DFT results

formula; space group; theory; result; expt.
SiSeS; P2_1/c; vdW-DF3-opt2; "density 3.14 g/cc; decomposition energy (negative if stable) 8 meV/atom"; SiSeS (phase not stated): density 2.63 g/cm³ (orthorhombic, shock-synthesised)
CaTiF6; Fm-3m; r2SCAN; "density 2.40 g/cc; E_coh per atom 5.42 eV atom⁻¹"; -
magnesium tin nitride (MgSnN2); I-42d; r2SCAN; "density 5.10 g/cc; E_coh per atom 4.10 eV atom⁻¹"; -
full-Heusler InTiNi2; -; r2SCAN; "density 8.33 g/cc; decomposition energy (negative if stable) 24 meV/atom; E_coh per atom 4.45 eV atom⁻¹; DOS at EF 0.87 per eV per atom"; -
MgCoGa2; P21/c; r2SCAN; "density 6.22 g/cc; decomposition energy (negative if stable) -14 meV/atom; E_coh per atom 3.25 eV atom⁻¹; DOS at EF 0.14 per eV per atom"; -
LaMgAg; P-62m; revTPSS; "density 5.88 g/cc; DOS at EF 1.01 per eV per atom"; -
molybdenum manganese boride (MoMn3B4); Pm; r2SCAN; "density 6.97 g/cc; decomposition energy (negative if stable) 24 meV/atom; E_coh per atom 5.47 eV atom⁻¹; DOS at EF 0.24 per eV per atom"; -
Na2Cu2Si4O11·2H2O; P-1; r2SCAN+rVV10; "density 3.09 g/cc; decomposition energy (negative if stable) 17 meV/atom; E_coh per atom 5.15 eV atom⁻¹"; -
NaSbI4; P2/c; r2SCAN+rVV10; "density 4.57 g/cc; decomposition energy (negative if stable) 47 meV/atom; E_coh per atom 2.31 eV atom⁻¹"; -
Ca3MoO6; R-3; r2SCAN; "density 3.76 g/cc; decomposition energy (negative if stable) -4 meV/atom; E_coh per atom 5.83 eV atom⁻¹"; -
MoPt2-type Pt2W; -; r2SCAN; "density 20.95 g/cc; decomposition energy (negative if stable) -75 meV/atom; E_coh per atom 6.79 eV atom⁻¹; DOS at EF 0.55 per eV per atom"; -
La2NiCoO6; P21/c; r2SCAN+U; "density 7.11 g/cc; decomposition energy (negative if stable) -12 meV/atom"; -
titanium boride (Ti3B4); Immm; r2SCAN; "density 4.58 g/cc; decomposition energy (negative if stable) -3 meV/atom; E_coh per atom 6.54 eV atom⁻¹; DOS at EF 0.30 per eV per atom"; density 4.56 g/cm³ (orthorhombic, theoretical density)
MgTa3Ru4; Pmmm; r2SCAN; "density 13.07 g/cc; decomposition energy (negative if stable) 36 meV/atom; E_coh per atom 6.79 eV atom⁻¹; DOS at EF 0.37 per eV per atom"; -
barium rhodium germanide (BaRh2Ge2); I4/mmm; r2SCAN; "density 7.58 g/cc; decomposition energy (negative if stable) -102 meV/atom; E_coh per atom 4.96 eV atom⁻¹; DOS at EF 0.22 per eV per atom"; -
tantalum aluminum antimonide (Ta6AlSb); Pm-3; r2SCAN; "density 14.31 g/cc; decomposition energy (negative if stable) 47 meV/atom; E_coh per atom 6.89 eV atom⁻¹; DOS at EF 1.33 per eV per atom"; -
Sc2InAl; P4/mmm; r2SCAN; "density 4.62 g/cc; decomposition energy (negative if stable) 9 meV/atom; E_coh per atom 4.02 eV atom⁻¹; DOS at EF 0.54 per eV per atom"; -
FeGa6Si2; P-62m; r2SCAN; "density 6.17 g/cc; decomposition energy (negative if stable) 267 meV/atom; E_coh per atom 3.28 eV atom⁻¹; DOS at EF 0.25 per eV per atom"; -
SmMgTl intermetallic; P-62m; r2SCAN+rVV10; "density 8.09 g/cc; decomposition energy (negative if stable) -125 meV/atom; DOS at EF 0.10 per eV per atom"; -
Sc2O2S; P63/mmc; r2SCAN+rVV10; "density 3.81 g/cc; decomposition energy (negative if stable) -46 meV/atom; E_coh per atom 6.83 eV atom⁻¹"; -
Ba2NiWO6; Fm-3m; r2SCAN+U; "density 7.70 g/cc; decomposition energy (negative if stable) -31 meV/atom"; -
LiOsIr2 intermetallic; Imm2; r2SCAN; "density 17.71 g/cc; decomposition energy (negative if stable) 143 meV/atom; E_coh per atom 6.01 eV atom⁻¹; DOS at EF 0.48 per eV per atom"; -
Li2SiS3; Cmc2_1; r2SCAN; "density 1.95 g/cc; decomposition energy (negative if stable) -10 meV/atom; E_coh per atom 3.98 eV atom⁻¹"; density 1.97 g/cm³ (equilibrium orthorhombic, calculated from lattice parameters)
Mg5Se4S; I-4; r2SCAN; "density 3.05 g/cc; decomposition energy (negative if stable) 13 meV/atom; E_coh per atom 3.66 eV atom⁻¹"; -